Calculations on H₂₀Si₁₇O₇F₁₄ [No. 1] with r2SCAN+rVV10 yield an energy of formation of -1.55 eV per atom.
Calculations on AuPb [No. 194] with anisotropic Eliashberg theory in PBEsol yield a superconducting temperature by anisotropic Eliashberg theory of 0.4 K.